Computed values

Crystal & Symmetry & System & Method & Formation energy [eV] \\
\hline
Mo$_3$Ge$_4$Si$_2$ & C2/m, no. 12 & neutral Ge vacancy (next to 3 Ge, 5 Mo and 2 Si), 27-atom cell, chemical potentials of the pure elements & PET-MAD-S 1.6 (machine-learned potential) & 1.38 \\